| Crystal | System | Theory | Result |
|---|---|---|---|
| polar Pca2₁ phase of Hf0.5Zr0.5O2 with 12.5 cat.% Sc and 6.25 cat.% W | fully relaxed Hf13Zr13Sc4W2O64 supercell, one special quasi-random structure | r2SCAN+rVV10 | mean Bader charge of Sc 2.14 e; mean Bader charge of Hf 2.73 e; mean Bader charge of Zr 2.68 e; mean Bader charge of W 3.13 e; mean Bader charge of O -1.33 e |
| monoclinic (P21/c) ZrO2 with Sc on 6.25% of the cation sites and Cl on 3.12% of the anion sites | stress-free, one quasi-random Zr30Sc2O62Cl2 cell | r2SCAN+rVV10 | mean Bader charge of Sc 2.08 e; mean Bader charge of Zr 2.68 e; mean Bader charge of O -1.34 e; mean Bader charge of Cl -0.70 e |
| antipolar orthorhombic Pbca ZrO2 with cation fractions of 12.5% scandium and 6.25% molybdenum | fully relaxed Zr26Sc4Mo2O64 supercell, one special quasi-random structure | r2SCAN+rVV10 | mean Bader charge of Sc 2.14 e; mean Bader charge of Zr 2.69 e; mean Bader charge of Mo 2.84 e; mean Bader charge of O -1.31 e |